Computed values

Formula & Case & Functional & Remark & Segregation energy from a substitutional site in bulk NiAl (negative if bound) [eV] \\
\hline
Sn substituting for Ni at the Σ5 (310)[001] symmetric tilt grain boundary in NiAl with the CsCl structure & Ni-site substitution, d = 2.0 Å from the GB plane, GB area per solute 0.78 nm² & DFT (r2SCAN) & not checked against measurements & -0.70 \\